r2SCAN ΔSCF on r2SCAN+rVV10 geometries gives a surface Ti atom (bonded to 5 N, and to Co and C of the adsorbate; 0.3 Å above the adsorbate-free surface's top heavy atom) beside the adsorbed product of the step CoCp(CO)2 → Co(C5H5)(CO)* + CO* on bare TiN (100) substrate (coverage = 0.86/nm2) (remark: its lab check passed, but had no case like this; the product may have lower forms) a Ti 2p3/2 BE shift from the substrate signal of 0.40 eV, an initial-state component of the Ti 2p3/2 binding energy shift with respect to the substrate line of 0.22 eV and a final-state contribution to the Ti 2p3/2 core-level shift relative to the substrate peak of 0.18 eV. r2SCAN+rVV10 predicts that the etch step *GaCl + Cl2(g) → *GaCl-Cl + Cl (on 1 As), where Cl is shared with Ga (Cl2 splitting its Cl-Cl bond; once the site has reacted with 1 Cl2) on adsorbate-free GaAs(110) (cell area 1.35 nm²) has a zero-point energy term in the adsorption energy of the pre-reaction complex of 0.01 eV and a ZPE correction to ΔE_rxn (product relative to separated reactants) of 0.02 eV. LAK on r2SCAN geometries predicts that an O atom (bonded to 2 In and 2 Zn; 3.98 Å from the defect) at an O vacancy with one H 3.1 Å away (charge -1; as H on metal; the missing O was bonded to 1 In, 2 Ga and 1 Zn; the metals nearest to the vacant site are Zn at 1.6 Å, In at 2.0 Å, Ga at 2.3 Å, In at 3.2 Å and Ga at 3.4 Å) in amorphous InGaZnO4 of low density (5.24 g/cm³) (remark: such values missed their lab check; a learned potential made the glass; it may ionize in a larger cell; metals trap two of the electrons, and in HSE06 such forms are almost never as stable as charge +1) has a ¹⁷O C_Q of 3.05 MHz. DD-r2SCAN + one-dimensional multiphonon theory with HSE06 coupling gives the Au_C defect in cubic diamond (C) (net magnetization 1 μB (q = +2), 2 μB (q = +1)) (remark: the spin is unsure; from an extrapolated curve; other routes probably dominate; such values missed their lab check badly, and real capture can be far faster) a direct MPE hole capture cross section at 300 K (initial charge +1) of 1.5e-21 cm². ωB97M-V//ωB97X-D3(BJ) predicts that gaseous Hf(GeH3)(NMe2)3 (name: tris(dimethylamido)(germyl)hafnium) has a cation energy change on optimisation from the neutral molecule's geometry of -0.68 eV. r2SCAN molecular dynamics predicts that the recoil ejection of HfF5 from the surface of rearranged form of bare monoclinic HfO2(001), then modified (O replaced by 2 F: 8.5 per nm²) (kick along the outward normal to the group HfF5 as a whole with ligands that it shared with its neighbours, which has 1 Hf-O, 1 Hf-F and 5 F-Hf bonds to the surface and whose Hf lies 1.57 Å below the highest atom, 1.06 nm² cell at 0 K, one trajectory after a recoil of 9.425 eV, the departing fragment being the kicked atoms with any ligands that hung on them, less any that have broken away) (remark: may be off, as the trajectory didn't conserve energy well) has a sphere-projected magnetic moment of the leaving fragment at 23.04 fs of 0.00 Bohr magnetons, a sphere-projected magnetic moment of the leaving fragment at 47.04 fs of 0.00 Bohr magnetons, a sphere-projected magnetic moment of the leaving fragment at 77.04 fs of 0.00 Bohr magnetons, a sphere-projected magnetic moment of the leaving fragment at 112.64 fs of 0.00 Bohr magnetons, a sphere-projected magnetic moment of the leaving fragment at 169.64 fs of 0.00 Bohr magnetons and a sphere-projected magnetic moment of the leaving fragment at 253.64 fs of 0.00 Bohr magnetons. r2SCAN ΔSCF on r2SCAN+rVV10 geometries predicts that a surface O atom (bonded to 2 Si, and to Zr of the adsorbate; 0.6 Å below the adsorbate-free surface's top heavy atom) beside intact adsorbed Zr(NEtMe)4 on dried amorphous SiO2 substrate with exposed, strained silicon sites and 1.4 × 10¹⁴ free OH groups per cm² (coverage = 0.69/nm2) (remark: its lab check passed, but had no case like this; one small patch, and a learned potential made the glass; the surface is metastable, as it has a lower form; at best metastable, as a reacted form is lower) has an O 1s binding energy (referenced to the vacuum level of the adsorbate-free surface, calibrated to one measured line) of 536.99 eV, an O 1s BE shift from the substrate signal of -1.18 eV, an initial-state component of the O 1s binding energy shift with respect to the substrate line of -0.37 eV and a final-state contribution to the O 1s core-level shift relative to the substrate peak of -0.81 eV. HSE06 on r2SCAN geometries gives a Zn atom (bonded to 4 O; 2.22 Å from the defect) at an O vacancy (charge +2; the missing O was bonded to 2 In and 2 Zn; nearest metals Zn at 2.1 Å, Zn at 2.2 Å, In at 2.3 Å, In at 2.8 Å and In at 3.3 Å) in a-InZnO (In:Zn = 1:1) (remark: such values missed their lab check; a learned potential made the glass; the sign means little, as η is near 1) a ⁶⁷Zn quadrupolar coupling constant C_Q of -29.1 MHz. HSE06 gives F_O-Hf_Y in cubic Y2O3 in Ia-3 (charge -2, spin 1, on the Y site with 6 O at a mean 2.28 Å, about C1 symmetry, nucleus: Hf with 5 O at 2.09 to 2.24 Å, part of the defect, 3.72 Å from the atom with the most spin) (remark: hardly checked against measurements for such a metal; the isotropic part lacks core polarization) a Hf-177 isotropic HFCC of -8.38 MHz and a dipolar ¹⁷⁷Hf hyperfine coupling constant T (A∥ = a_iso + 2T) of 4.10 MHz. HSE06 gives an interstitial C defect in the near-interface region of an Al2O3/4H-SiC(0001) stack (1.1 Å into the amorphous Al2O3 from interface 1, the Si face, (0001), of 4H-SiC against Al2O3, bonded to 1 Al + 2 O at charge +2, bonded to 3 Al + 1 O at charge -2, Fermi level at the VBM of 4H-SiC, against graphite) (remark: one site in one model; not checked against measurements) a formation energy, charge state +2 of 1.27 eV. a mean-field microkinetic model on RPBE//rev-vdW-DF2 (worse than guessing on published processes) predicts that thermal ALD of Ti5Si3 on Si/Ti-terminated Ti5Si3(0001) from Ti(CH3)2Cp2, then SiH3CH3 (doses: 10 Pa for 2 s then 100 Pa for 10 s, with 5 s purges) (remark: this model missed its lab check; the model has no sink for the precursor's carbon, so any that stays limits growth; saturation is unsure, as dense layers rebuild the surface; no growth of Ti5Si3; that may be false, as this functional puts deposition too far uphill) has a net number of Si atoms deposited per unit area per cycle at 100 °C of 0.00 atoms/nm², a net number of Ti atoms deposited per unit area per cycle at 100 °C of 0.00 atoms/nm², a net number of Si atoms deposited per unit area per cycle at 200 °C of 0.0057 atoms/nm² and a net number of Ti atoms deposited per unit area per cycle at 200 °C of 0.00 atoms/nm². HISS predicts that the N_O defect in hexagonal La2O3 in P-3m1 (net spin moment: 0 μB for charge +1, 1 μB for charge 0, metastable defect configuration for charge 0) (remark: one charge is never the lowest (negative U); such values missed their lab check) has an E_rel (q = +1, from the q = 0 geometry) of 1.20 eV, a S (q = +1, from the q = 0 geometry) of 48, an energy of the effective phonon mode at charge +1, 1D configuration coordinate for the +1/0 transition of 20 meV, an E_rel (q = 0, from the q = +1 geometry) of 1.17 eV, a S (q = 0, from the q = +1 geometry) of 47 and an energy of the effective phonon mode at charge 0, 1D configuration coordinate for the +1/0 transition of 21 meV. ωB97M-V/SMD//B3LYP-D4 predicts that breaking of the Si-N bond of SiF2-NH in the cyclic cluster SiF2NH(SiH2NH)3 (Si3N4 model) by the F⁻ anion in aqueous medium (3 additional explicit water molecules, 1 M etchant, associative mechanism) (remark: this method missed its lab check) has an electronic energy of transition state 3, where the silicon–fluorine bond forms, relative to infinitely separated reactants of -28.4 kJ mol⁻¹, an electronic energy change from the separate reactants to the fourth intermediate (adduct) of -83.8 kJ mol⁻¹, an electronic energy of the fourth transition structure (breaking of the Si–N bond) measured from the reactants at infinite separation of -58.2 kJ mol⁻¹ and an E_elec(PC) rel. to isolated reactants of -114.0 kJ mol⁻¹. r2SCAN+rVV10 on r2SCAN geometries predicts that brittle cleavage parallel to the (11-21) crystallographic plane of Si3N4 in P63/m (β-Si3N4-type structure, cleaved across a 0.52 Å interplanar gap, Si-terminated on both faces) (remark: not checked against measurements) has an unrelaxed work of separation (both surfaces combined) of 8.91 J/m² and an ideal cleavage strength (rigid separation, estimated at the opening where the r2SCAN stress peaks) of 69.0 GPa. LDA gives B3-type AlN with cation-site occupancies of 8.33% Li and 16.7% Hf (zero stress, one Al36Hf8Li4N48 special quasirandom structure (SQS)) (remark: not checked against measurements) an energy relative to the wurtzite-type (B4) structure of 120.9 meV per formula unit. r2SCAN+rVV10 predicts that hexagonal wurtzite GaN with 4.17% anion-site As doping (Ga48N46As2 supercell, cell shape and volume relaxed to zero stress) has a calculated density of 6.143 g/cm^3, an effective polar-mode frequency perpendicular to the c-axis of 542 1/cm and an effective IR-active phonon frequency for E ∥ c of 511 1/cm. harmonic transition-state theory on r2SCAN+rVV10//rev-vdW-DF2 gives (CH3)3CNH2* dissociation to CH3C(CH2)(CH3)NH2* + H* on CO/Ru(0001) with 7.9 CO species/nm² (supercell area of 1.02 nm²) (remark: the same calculation in rev-vdW-DF2 missed its lab check on clean surfaces' barriers; may be too fast, as any rise to the separated fragments isn't counted) a log10 of the forward rate coefficient in s⁻¹ at 200 °C of 6.6, a log10 of the forward rate coefficient in s⁻¹ at 300 °C of 7.7 and a log10 of the forward rate coefficient in s⁻¹ at 400 °C of 8.4. rev-vdW-DF2 predicts that the reaction Sc(Me-amd)3* → Sc(Me-amd)2* + Me-amd* on Al/Sc-terminated Al3Sc(111) precovered with 2.5 CH3CH(CH2)CH3 per nm² (2.03 nm² cell, Me-amd: N,N'-dimethylacetamidinate) (remark: this method missed its lab check on clean surfaces' barriers) has a forward activation barrier from the adsorbed reactant of 1.10 eV, an ETS − E(gas-phase reactant) of -0.77 eV and an ETS(covered) − ETS(clean), both relative to the gas phase of 1.67 eV. rev-vdW-DF2 predicts that CH3O adsorbed on Mo(321) precovered with 6.3 I per nm² (1.11 nm² cell) has a q_Bader(ads) of -0.58 e, a ΔWF on adsorption of -0.19 eV and a highest harmonic wavenumber of the adsorbate of 3016 1/cm. r2SCAN with semicore states predicts that an O atom (bonded to 2 In and 2 Ga at 1.97 to 2.38 Å) in amorphous In-Ga oxide (In:Ga = 2:1) (defect-free, quenched sample 8) (remark: such values missed their lab check; a learned potential made the glass) has a ¹⁷O C_Q of 3.14 MHz. r2SCAN on HSE06 geometries gives Cr on Hf's site in HfZrO4 in Pc (polar orthorhombic phase, Hf and Zr in alternate (001) planes, charge 0, spin 1, about C1 symmetry, nucleus: O with 1 Cr at 1.96 Å, 1 Hf at 2.03 Å and 1 Zr at 2.15 Å, 1.96 Å from the atom with the most spin) a ¹⁷O quadrupole coupling constant of -3.14 MHz and a site spin magnetisation (Voronoi-cell integration) of 0.025 electrons. RPBE predicts that substitutional Ru on Ni sites at the (111) twin boundary of MnP-type NiSi (Γ = 1/1.14 atoms/nm²) (remark: not checked against measurements; the cut leaves faces that lie above the crystal's plain ones) has a Rice-Wang ΔW_sep per solute, no solute migration to a better surface site after cleavage (< 0 embrittling) of 0.87 eV. HSE06 gives the C_i defect in stibnite (Sb2S3) a C–S nearest-neighbour bond length for charge +4 of 1.68 angstrom, a C–S nearest-neighbour bond length for charge +2 of 1.79 angstrom and a C–S nearest-neighbour bond length for charge -2 of 1.74 angstrom. HSE06 on r2SCAN geometries gives a Zn atom (bonded to 3 O and 1 H; to 4 O without the defect; 1.71 Å from the defect) at interstitial H (charge -1; as H on metal; nearest metals Zn at 1.6 Å, Zn at 1.7 Å, In at 2.8 Å, Zn at 2.8 Å and Zn at 3.3 Å) in amorphous In-Zn oxide (In:Zn = 1:2) (remark: such values missed their lab check; a learned potential made the glass; usually not the lowest form at this charge) a ⁶⁷Zn quadrupolar coupling constant C_Q of 23.1 MHz. harmonic transition-state theory on optB88-vdW//rev-vdW-DF2 gives splitting of SiFN(CH3)2* into N(CH3)2* + SiF* on the mixed cobalt/silicon-terminated CoSi2(110) surface (remark: the same calculation in rev-vdW-DF2 missed its lab check on barriers; the surface itself rearranges) a log10 of the forward rate coefficient in s⁻¹ at 200 °C of 7.9, a log10 of the forward rate coefficient in s⁻¹ at 300 °C of 9.0 and a log10 of the forward rate coefficient in s⁻¹ at 400 °C of 9.7. r2SCAN predicts that an interfacial N dangling bond backed by three Ga, with H added, in Si3N4 on the polar faces of GaN (1.0 Å deep in GaN, interface 2, N-face (000-1) GaN/Si3N4) (remark: one site in one model; a lower structure may be missing; not checked against measurements) has a H binding energy, EF at the valence band top of GaN, reference interstitial H 4.9 Å into GaN, positive when bound of 1.48 eV, a ΔEb (positive if bound) with respect to H_i 4.9 Å deep in the GaN, EF at midgap(GaN) of 2.40 eV and a binding energy (bound if positive) versus interstitial H at a depth of 4.9 Å in GaN, Fermi energy at the CBM of GaN of 2.40 eV. HISS gives a regular O atom (as a self-trapping site) near the interface of amorphous Al2O3 on amorphous InGaZn4O7 (2.5 Å into the amorphous InGaZn4O7 from interface 2, at a site bonded to 3 In) (remark: one site in one model; shallow levels aren't counted) an only stable charge state within the gap of amorphous InGaZn4O7 of 0.00 e. RPBE//rev-vdW-DF2 predicts that the reaction CO2* → CO* + O* on Ir(111) precovered with 7.8 CO per nm² (1.03 nm² cell) (remark: the layer rearranges into a higher form than its reference, and a lower one may exist) has a reverse activation energy relative to the separately adsorbed products of 1.02 eV, an ETS − E(gas-phase reactant) of 2.01 eV and an ETS(covered) − ETS(clean), both relative to the gas phase of 0.92 eV. RPBE on r2SCAN geometries predicts that migration of the Al interstitial in Ta4N3 in I4/mmm (defect rock salt, vacancies ordered) (remark: not checked against measurements) has a barrier to migration parallel to the (001) plane of 2.89 eV, an upper bound on the 3D migration barrier of 3.92 eV and a dissolution energy of Al at the rate-limiting saddle point (reference: bulk aluminum) of 8.54 eV. LAK on r2SCAN geometries predicts that a Zn atom (bonded to 5 O at 1.91 to 2.37 Å) in amorphous In-Ga-Zn-O (In:Ga:Zn = 4:1:1) (sample 5, generated by quenching, no defect introduced) (remark: such values missed their lab check; a learned potential made the glass) has a ⁶⁷Zn quadrupolar coupling constant C_Q of -22.2 MHz. RPBE predicts that diffusion of the pair of substitutional S and a vacancy on Al sites along the coincidence interface of Al3Sc(111) with Ti(0001) (domain matching at 1:4 surface unit cells, 0° twist, Ti carrying strains of -1.6% and -1.6%) (remark: the same calculation in r2SCAN missed its lab check; an idealized interface) has a defect formation energy at the boundary minus that of the same defect in bulk Al3Sc of -0.75 eV. r2SCAN+rVV10 predicts that a single Pt atom on unsupported pristine trigonal-prismatic (1H) monolayer WSe2 at 2% equibiaxial tensile strain (at its adsorption site) has a Bader charge of Pt of -0.17 e, a Hirshfeld magnetic moment of Pt of 0.00 Bohr magnetons, a total magnetisation of 0.0 Bohr magnetons, a nearest-neighbour Pt–Se distance of 2.40 angstrom and a nearest-neighbour Pt–W distance of 2.71 angstrom.